Simulation summary

Formula	Case	Theory	Remark	Average static electronic dipole polarizability [Å³]
gaseous IrI(CO)2	name: dicarbonyliodoiridium	ωB97M-V without VV10//ωB97X-D3(BJ)	not checked against measurements	15.6
gaseous CH2I2	name: diiodomethane	ωB97M-V without VV10//ωB97X-D3(BJ)	not checked against measurements	12.3
gaseous MoBr2(CO)	name: dibromo(carbonyl)molybdenum	ωB97M-V without VV10//ωB97X-D3(BJ)	not checked against measurements	15.4
gaseous Ge2H6	name: digermane	ωB97M-V without VV10//ωB97X-D3(BJ)	not checked against measurements	10.4
gaseous TiCpF2	name: (cyclopentadienyl)difluorotitanium	ωB97M-V without VV10//ωB97X-D3(BJ)	not checked against measurements	11.9
gaseous Ge(iPr)Cl3	name: trichloro(isopropyl)germane	ωB97M-V without VV10//ωB97X-D3(BJ)	not checked against measurements	16.1
gaseous Ge(NMe2)	name: (dimethylamido)germanium	ωB97M-V without VV10//ωB97X-D3(BJ)	not checked against measurements	11.3
gaseous Sc(OH)	name: hydroxoscandium	ωB97M-V without VV10//ωB97X-D3(BJ)	not checked against measurements; spin-contaminated	15.8
gaseous SiF(OEt)	name: ethoxofluorosilicon	ωB97M-V without VV10//ωB97X-D3(BJ)	not checked against measurements	8.65
gaseous TaCl3(OEt)	name: trichloro(ethoxo)tantalum	ωB97M-V without VV10//ωB97X-D3(BJ)	not checked against measurements	17.2
gaseous SiF(SH)	name: fluoro(sulfanyl)silicon	ωB97M-V without VV10//ωB97X-D3(BJ)	not checked against measurements	7.84
gaseous SiBr(NMe2)3	name: bromotris(dimethylamino)silane	ωB97M-V without VV10//ωB97X-D3(BJ)	not checked against measurements	21.7
gaseous InF3(NHMe2)	name: (dimethylamine)trifluoroindium	ωB97M-V without VV10//ωB97X-D3(BJ)	not checked against measurements	9.71
gaseous MoO2Cl(NMe2)	name: chloro(dimethylamido)dioxomolybdenum	ωB97M-V without VV10//ωB97X-D3(BJ)	not checked against measurements	14.1
gaseous Y(OH)2	name: dihydroxoyttrium	ωB97M-V without VV10//ωB97X-D3(BJ)	not checked against measurements	17.3
gaseous ZrCl2(NEtMe)	name: dichloro(ethylmethylamido)zirconium	ωB97M-V without VV10//ωB97X-D3(BJ)	not checked against measurements	18.2
gaseous PtI3	name: platinum triiodide	ωB97M-V without VV10//ωB97X-D3(BJ)	not checked against measurements	25.2
gaseous InH3(C2H4)	name: (ethylene)trihydridoindium	ωB97M-V without VV10//ωB97X-D3(BJ)	not checked against measurements	10.3
gaseous Zr(SiH3)4	name: tetrakis(silyl)zirconium	ωB97M-V without VV10//ωB97X-D3(BJ)	not checked against measurements	28.3
gaseous AlH3(NHMe2)	name: (dimethylamine)trihydridoaluminium	ωB97M-V without VV10//ωB97X-D3(BJ)	not checked against measurements	10.2
gaseous HfF4(py)	name: tetrafluoro(pyridine)hafnium	ωB97M-V without VV10//ωB97X-D3(BJ)	not checked against measurements	14.5
gaseous CuCl	name: copper monochloride	ωB97M-V without VV10//ωB97X-D3(BJ)	not checked against measurements	5.59
gaseous Co(CO)2(NO)(N2)	name: dicarbonyl(dinitrogen)(nitrosyl)cobalt	ωB97M-V without VV10//ωB97X-D3(BJ)	not checked against measurements; spin-contaminated	13.6
gaseous GeH3(NMe2)	name: (dimethylamino)germane	ωB97M-V without VV10//ωB97X-D3(BJ)	not checked against measurements	10.2
gaseous Nb(NEt2)	name: (diethylamido)niobium	ωB97M-V without VV10//ωB97X-D3(BJ)	not checked against measurements	22.9
gaseous Re(OH)	name: hydroxorhenium	ωB97M-V without VV10//ωB97X-D3(BJ)	not checked against measurements	9.54
gaseous TaCl3I	name: trichloroiodotantalum	ωB97M-V without VV10//ωB97X-D3(BJ)	not checked against measurements	18.1
gaseous Si(NMe2)2(OMe)	name: bis(dimethylamido)(methoxo)silicon	ωB97M-V without VV10//ωB97X-D3(BJ)	not checked against measurements	17.6
gaseous MnI(CO)	name: carbonyliodomanganese	ωB97M-V without VV10//ωB97X-D3(BJ)	not checked against measurements	15.0
gaseous WOI	name: iodooxotungsten	ωB97M-V without VV10//ωB97X-D3(BJ)	not checked against measurements	12.1
gaseous C2H3	name: vinyl radical	ωB97M-V without VV10//ωB97X-D3(BJ)	not checked against measurements	4.03
gaseous Zr(NH2)2	name: diamidozirconium	ωB97M-V without VV10//ωB97X-D3(BJ)	not checked against measurements; a ground state's spin is unsure; spin-contaminated	15.6